1. cubic YCu6O8Cl (No. 225), neutral Cu vacancy, 32-atom cell: vdW-DF2 DOS near E_F (about ±0.4 eV) 0.450 states/eV per atom
2. orthorhombic BeZnS2 (No. 33), (100)-oriented surface, 12.4 Å film: HSE mean nearest-neighbour distance 2.122 Å, geometric slab thickness excluding atomic radii 10.81 Å, shortest interatomic distance 1.964 Å
3. cubic HfFe5 (No. 216), Fe-site Cu (16-fold site), 1 in 20: r2SCAN-L DOS near E_F (about ±0.4 eV) 0.723 states/eV per atom, spin polarization near the Fermi level -22.73 %, total spin magnetic moment of the cell 40.38 μ_B, maximum site-projected spin moment 2.931 μ_B
4. rhombohedral Zn2GeO4 (No. 148), neutral O vacancy (site 3 of 4), 42-atom cell, from the pure elements: GGA-PBEsol energy of formation 3.7 eV